DFT results

bare, unpassivated (0001) surface of the α polymorph of Al₂O₃, surface Al atom (bonded to 3 O, and to C of the adsorbate; 0.4 Å above the adsorbate-free surface's top heavy atom) beside intact adsorbed pyrrole, θ = 0.73 nm⁻² by HSE06 ΔSCF on r2SCAN+rVV10 geometries → Al 2p3/2 binding energy shift relative to the substrate peak -0.32 eV
anatase titanium dioxide (space group I4₁/amd), Ge_Ti, charge +1, spin 1/2, about Cs symmetry, nucleus: Ti with 6 O at 1.87 to 2.30 Å, 2.3 Å from the atom with the most spin by DD-PBE0 on HSE06 geometries → isotropic HFCC of titanium-47 1.43 MHz, ⁴⁷Ti anisotropic hyperfine coupling b (A∥ = a + 2b) 0.02 MHz, e²qQ/h of ⁴⁷Ti 26.1 MHz, site spin magnetisation (Voronoi-cell integration) -0.009 electrons
polar orthorhombic (Pca21) HfO2 with C on 6.25% of the cation sites, stress-free, one quasi-random Hf30C2O64 cell by DFT (PBEsol) (remark: not checked against measurements) → K_VRH 202 GPa, Hill shear modulus, GH 98 GPa
amorphous InGaZnO₄ cooled from the melt at 3 K/ps, O atom (bonded to 3 Ga and 1 Zn; 3.68 Å from the defect) at interstitial H (charge +1; as a hydroxyl; nearest metals Ga at 2.3 Å, Ga at 2.4 Å, In at 2.6 Å, Ga at 3.0 Å and Ga at 3.0 Å) by DFT (r2SCAN) (remark: not checked against measurements; a learned potential made the glass; without the cell's charged background, about 0.2 eV higher per unit of positive charge; with the core hole its sign may differ) → initial-state chemical shift of the O 1s binding energy from its mean in the defect-free film 0.65 eV, initial-state O 1s core-level binding energy shift relative to the same atom in the defect-free structure 0.09 eV
hexagonal tantalum nitride (TaN) (space group P6̄m2), Ti solute, chemical potentials bounded by the elemental phases or spontaneous vacancy formation, competing compounds not considered by optB86b-vdW on r2SCAN geometries (remark: not checked against measurements; this route is in doubt) → equilibrium activation energy for diffusion by the interstitial mechanism, relative to its most stable site (Ta-rich limit) 13.50 eV, equilibrium activation energy for diffusion by the interstitial mechanism, relative to its most stable site (N-rich limit) 16.16 eV
gas-phase reaction Ti(NEt2)4 → Ti(NEt2)3 + NEt2 by a collision-limit estimate on ωB97M-V//PBE0-D3(BJ) (remark: not checked against measurements) → upper-limit estimate of log10(k∞ / s⁻¹) at T = 200 °C -13.2, upper-limit estimate of log10(k∞ / s⁻¹) at T = 300 °C -7.3, upper-limit estimate of log10(k∞ / s⁻¹) at T = 400 °C -3.1
pristine Ta(110), O atom (in CH3O; bonded to C, and to 3 Ta of the surface) of reacted MeOH (split into CH3O (on Ta) and H (on Ta)), θ = 0.81 nm⁻² by PBEsol ΔSCF on r2SCAN+rVV10 geometries (remark: not checked against measurements; other products may be lower) → core-level O 1s binding-energy shift (relative to O bonded to H and C in gaseous MeOH, after adding the adsorbate-free surface's work function) -1.66 eV
H at the Σ5 (310)[001] symmetric tilt grain boundary in fcc Cu, at interstitial sites, 1.24 atoms nm⁻² of solute by DFT (r2SCAN) → shortest H-Cu contact 1.78 angstrom, H solute Bader net charge -0.29 e, expansion normal to the boundary relative to the clean boundary 0.04 angstrom
In-Sb bond oxidation in an aqueous medium with H₂O₂ as the oxidizing agent (InSb represented by an In(OH)₂(H₂O)-SbH₂ cluster), 1 M etchant, 3 extra explicit solvent waters, competing path to the lowest found, oxidation in multiple steps by r2SCAN-D4/SMD//B3LYP-D4 (remark: this method missed its lab check; the metal has fewer neighbors than in many solids, so may react far more easily than its film; the metal may hold too few waters; ωB97M-V's barriers on metals are below measured ones) → maximum Gibbs energy rise from the reactants or any minimum to a later transition state at 25 °C 73.1 kJ mol⁻¹
polar orthorhombic (Pca21) HfO2 with Al on 6.25% of the cation sites, Y on 6.25% of the cation sites and compensating vacancies on 3.12% of the O sites, stress-free, one quasi-random Hf28Al2Y2O62 cell by r2SCAN+rVV10 (remark: not checked against measurements; the polar phase is strongly distorted) → tr(ε∞)/3 4.57
zinc-blende SiGe (space group F-43m), Ga on Si's site next to interstitial H, an ordered alloy, charge 0, Cs symmetry, local vibrational mode: the highest of 4 found about its light atoms, mainly a stretch of Ge-H by PBEsol at r2SCAN's lattice (remark: rough, as the stretch pulls hard on its neighbours) → harmonic mode frequency ω (64-site supercell, Brillouin zone sampled at one point) 1885 cm^-1
gallium zinc oxide (amorphous, 1 Ga per 1 Zn), O atom (bonded to 2 Ga and 1 Zn; 3.44 Å from the defect) at interstitial H (charge +1; as a hydroxyl; nearest metals Ga at 2.4 Å, Ga at 2.4 Å, Ga at 2.9 Å, Ga at 3.1 Å and Ga at 3.7 Å) by LAK on r2SCAN geometries (remark: such values missed their lab check; a learned potential made the glass) → oxygen-17 quadrupolar coupling C_Q 4.98 MHz
t-phase ZrO₂ (space group P42/nmc) with 9.38 cation% Al and 9.38 cation% V, 0 GPa, Zr₂₆Al₃V₃O₆₄ quasirandom supercell, single configuration by r2SCAN+rVV10 (remark: not checked against measurements; the tetragonal cell is distorted, and is tetragonal only on average) → computed E_gap (counting any defect levels) 2.6 eV
monoclinic ordered Hf₀.₅Zr₀.₅O₂ (space group Pc), Nᵢ, polar orthorhombic phase, Hf and Zr in alternate (001) planes, charge 0, spin 1/2, about C1 symmetry, nucleus: N with 1 O at 1.34 Å, 1 Hf at 2.11 Å and 2 Zr at 2.12 to 2.89 Å, part of the defect and with the most spin by PBEsol on HSE06 geometries → ¹⁴N Fermi contact hyperfine constant 15.7 MHz, dipolar hyperfine coupling T of ¹⁴N (A∥ = A_iso + 2T) 32.8 MHz, ¹⁴N quadrupole coupling constant e²qQ/h -5.69 MHz, site spin magnetisation (Voronoi-cell integration) 0.621 electrons
Ti(cyclo[CCHCHCHCH]) adsorbed on Si-terminated TiSi(210) (axes b < c < a) by RPBE//rev-vdW-DF2 (remark: the same calculation in rev-vdW-DF2 missed its lab check) → formation energy w.r.t. Ti(s) + CH₄(g) + H₂(g) 6.20 eV
(1̄11)-oriented β-ZrF₄ surface, reaction Zr* + 4 F* + 2 pyridine(g) → Zr vacancy + ZrF4(py)2(g) (py = pyridine) at a top Zr atom (originally bonded to 6 F), surface unit cell of 1.80 nm² by r2SCAN+rVV10 (remark: not checked against measurements) → overall reaction energy per removed atom 0.59 eV
gaseous RhCp(CO)(PH3), name: carbonyl(cyclopentadienyl)(phosphine)rhodium by binary-encounter-Bethe (BEB) theory on Hartree-Fock orbitals with an ωB97M-V threshold (remark: not checked against measurements; Hartree-Fock's electronic state may differ from DFT's) → electron-impact TICS at 8 eV 0.263 Å², electron-impact TICS at 10 eV 0.924 Å², electron-impact TICS at 12 eV 2.05 Å², electron-impact TICS at 15 eV 4.10 Å², electron-impact TICS at 20 eV 8.71 Å², electron-impact TICS at 30 eV 15.8 Å²
the gas-phase dissociative electron attachment e⁻ + Mo(NtBu)(NMe2) → Mo(NtBu) + NMe2⁻ by PBE0-D3(BJ)//ωB97X-D3(BJ) (remark: not checked against measurements; a ground state's spin is unsure) → thermodynamic threshold (T = 0 K) 3.31 eV
perovskite-type SrTiO₃/LaAlO₃ superlattice with (001) interfaces, (m, n) = (2, 2) cation layers, stress σ = 0, space group P4bm by r2SCAN+rVV10 (remark: not checked against measurements) → effective coordination number (ECoN) of La 11.1, greatest distance of any La atom from its ideal site 0.17 angstrom, mean bond distance around Ti 1.934 angstrom, minimum bond length around Ti 1.852 angstrom, effective coordination number (ECoN) of Ti 5.7, greatest distance of any Ti atom from its ideal site 0.17 angstrom
Ge on Sn's site in free-standing monolayer SnO by rev-vdW-DF2 (remark: such values missed their lab check) → transition level ε(0/1−) measured from the VBM 3.13 eV, transition level ε(0/1−) measured down from the CBM -0.08 eV, charge-state transition energy E(0/-1) on the absolute vacuum scale -2.46 eV
cubic silicon carbide (SiC) (space group F4̄3m), Ti_Si at the (111) extrinsic stacking fault, charge state 0 by HSE06 on r2SCAN geometries (remark: not checked against measurements) → segregation energy at the site closest to the fault plane (negative = bound) -0.084 eV
a-Ga-Zn-O (Ga:Zn = 5:1) containing an Cl_i defect, charge -1, as a chloride ion, with Cl bonded to Ga at 2.42 Å, Zn at 2.52 Å by DFT (r2SCAN) (remark: a learned potential made the glass) → highest harmonic vibrational frequency of the defect atoms (host fixed) 279 cm^-1, Bader charge of that Cl -0.68 e
isolated slab of 6 cation layers cleaved from bulk rutile GeO₂ (P42/mnm) along the (001) plane, zero adsorbate coverage by HSE06 on r2SCAN+rVV10 geometries (remark: not checked against measurements; the k-mesh can miss a band edge) → electron affinity from the bulk CBM, averaged over both surfaces 4.44 eV
hexagonal wurtzite ZnO(0001) surface hydroxylated with 5.6 bridge-bonded OH per nm², reaction O-H* + SiH(NMe2)3 → O-SiH(NMe2)2* + HNMe2 (first ligand exchange), surface cell area 1.08 nm² by RPBE//r2SCAN+rVV10 (remark: r2SCAN+rVV10 missed its lab check on barriers; a higher saddle may lie on the way; the polar slab has an unscreened field) → activation barrier relative to the adsorbed state -0.03 eV, transition-state energy relative to the separated reactants 1.01 eV, reverse activation energy from the adsorbed products 0.51 eV, overall activation energy, largest rise from any state to a later one, with desorption included 1.26 eV